Computed values

| formula | symmetry | system | method | remark | ⁷⁵As nuclear quadrupole coupling constant [MHz] | spin density integrated over the atom's Voronoi cell [electrons] |
|---|---|---|---|---|---|---|
| zinc-blende GaAs | F-43m | gallium vacancy adjacent to a substitutional selenium impurity at the arsenic site (V_{Ga}–Se_{As}), charge 0, spin 1, about Cs symmetry, nucleus: As with 3 Ga at 2.44 to 2.46 Å, with the most spin, mean of 2 alike | PBEsol on HSE06 geometries | the ground state is unsure | 22.9 | 0.303 |